Calculations on a (101)-oriented Fe2ThGe2 surface (I4/mmm, no. 139) (11.3 Å thick layer) with r2SCAN meta-GGA (remark: doubtful: the reference from which the result counts may be unsound) yield a surface energy per unit area of 0.95 J/m2.